Calculated properties

| crystal | space group | case | method | result |
|---|---|---|---|---|
| TiSn3S5Se3 | Pm | Bi substituting for S (site 1 of 5), 20% Bi | r²SCAN+D3(BJ) | unit cell dimension a 6.518 Å; length of lattice vector b 3.726 Å; c lattice constant 12.64 Å; average distance from the impurity site to the 3 nearest atoms 2.808 Å; change in average atomic volume 9.155 % |
| MgCd2HgS4 | Pm | Ag_Mg, 1 in every 4 substituted | DFT (r2SCAN) | unit cell dimension a 6.746 Å; length of lattice vector b 4.156 Å; c lattice constant 7.096 Å; average distance from the impurity site to the 4 nearest atoms 2.520 Å; change in average atomic volume 0.111 % |